Computed values

DD-RSH-CAM predicts that Ga2CdZnCu2S6 (P1) has a calculated band gap Eg of 2.24 eV.